monoclinic ZrO2 [P21/c], Ge on Zr's site next to Mg on Zr's site, charge -1, spin 1/2, about C1 symmetry, nucleus: Zr with 7 O at 2.01 to 2.33 Å, 2.16 Å from the atom with the most spin by DD-PBE0 on HSE06 geometries (remark: this charge is never the stable one; the isotropic part lacks core polarization) => axial hyperfine parameter b of ⁹¹Zr (defined by A∥ = a + 2b) -0.60 MHz